Simulation summary

With r2SCAN, we obtain for an O atom (bonded to 1 In, 1 Ga and 1 Zn; to 1 In, 2 Ga and 1 Zn without the defect; 2.38 Å from the defect) at an O vacancy (charge +2; the missing O was bonded to 1 In, 1 Ga and 2 Zn; nearest metals Zn at 1.6 Å, In at 2.3 Å, Zn at 2.3 Å, Ga at 2.7 Å and In at 3.4 Å) in non-crystalline InGaZnO4 formed by cooling at 270 kelvin per picosecond (remark: not checked against measurements; a learned potential made the glass; without the cell's charged background, about 0.2 eV higher per unit of positive charge; with the core hole its sign may differ) an O 1s binding energy shift in the initial-state approximation, relative to the O mean in the pristine film of 0.11 eV and an initial-state O 1s core-level binding energy shift relative to the same atom in the defect-free structure of -0.22 eV.